[DFT (LDA)] hexagonal niobium carbide (NbC) [P63/mmc] (remark: doubtful: it includes the strain energy of another functional's geometry): energy relative to the rock-salt phase = 15.74 meV/atom
[N12] cubic AuCuGaAl [F-43m], keeping the NiCuGaAl lattice: computed bandgap energy = 0.00 eV
[SevenNet-0 (machine-learned potential)] rhombohedral Na4KI5 [R-3m]: average volume per atom = 36.8 Å³/atom
[DFT-PBEsol] rhombohedral SbNiF6 [R-3]: D(E) averaged from about 0.2 eV below to about 0.2 eV above E_F = 0.265 states/eV per atom, spin polarization ratio near the Fermi energy = -76.35 %, maximum spin magnetic moment on a single atom = 1.416 μ_B
[PET-MAD-S 1.6+D3(BJ) (machine-learned potential)] rhombohedral Al2NP [R3m]: enthalpy of formation = -0.83 eV/atom
[DFT-HSE06] double perovskite Ba2CuOsO6, -1.5% equibiaxial strain in (001) (remark: doubtful: the run may have ended in a false, metastable or unconverged electronic or spin state): maximum spin magnetic moment on a single atom = 1.379 μ_B
[PET-OMat-S (machine-learned potential)] tetragonal Hf8Cr [I4/mmm]: average volume per atom = 21.2 Å³/atom
[PET-MAD-S 1.6+D3(BJ) (machine-learned potential)] MgCdHg2S4 [R3m]: lowest zone-centre optic mode frequency (negative when imaginary) = 20.20 1/cm